First-principles data

Crystal  Symmetry  Functional  E_form [eV atom⁻¹]
rhombohedral Er2ZnSe4  R-3m, No. 166  r²SCAN  -1.8